We ran WC on InScGaAlO6 (Cm, no. 8) (remark: doubtful: it includes the strain energy of another functional's geometry) and found that its energy relative to the composition-weighted average of InGa2AlO6 and InSc2AlO6 in their Cm forms is -52.34 meV/atom.